Computed values

Q: What does GGA-PBEsol give for tetragonal Pb2TiSnO6 in #107?
A: The energy of formation is -1.94 eV per atom.

Q: What does PBE0@PBE give for a free-standing 2D crystal of GeBi2Te4 (εxx = +2%, other strain components zero, x ∥ shortest lattice vector)?
A: The computed band gap is 1.21 eV.

Q: What does GGA-PBE give for orthorhombic SrPbRu2O6 in #31?
A: The energy of formation is -1.36 eV per atom.

Task: estimate the PBE+D3(BJ) result for a sheet of CuAlAsI (+1.2% biaxial strain in its plane).
Answer: density of states within about 0.2 eV of the Fermi level 0.682 states/eV per atom, energy relative to the unstrained cell 2.497 meV/atom and mean in-plane stress, positive in tension 0.865 N/m

Task: estimate the PET-OMAD-S (machine-learned potential) result for tetragonal ordered Sc0.6Ga0.4N in #139 (same cell size and shape as Sc3In2N5) (remark: without LO-TO splitting).
Answer: top optical phonon 586 cm⁻¹

Q: What does PET-MAD-S 1.6+D3(BJ) (machine-learned potential) give for hexagonal WSSe in #187 (-2.4% biaxial strain parallel to (0001))?
A: The lowest optical phonon at the zone centre (negative if imaginary) is 14.51 cm⁻¹.

Task: estimate the GFN1-xTB (tight binding) result for Ga5PAs3Sb in Cm.
Answer: shear modulus (Hill average) 29.66 GPa, Young's modulus (Hill average) 76.10 GPa, Poisson's ratio (Hill average) 0.283, Vickers hardness (empirical estimate) 4.478 GPa, longitudinal speed of sound in a polycrystal 4.471 km/s and transverse speed of sound in a polycrystal 2.459 km/s

Task: estimate the GLLB-SC result for CuPt-ordered GaP0.5As0.5 (+0.75% biaxial strain parallel to (0001)).
Answer: computed smallest direct gap 1.329 eV
In experiments on GaP0.5As0.5 (alloy, F-43m), the smallest direct gap is 2.04 eV (polycrystal, 1e+17 carriers per cm³, 300 K, electroreflectance).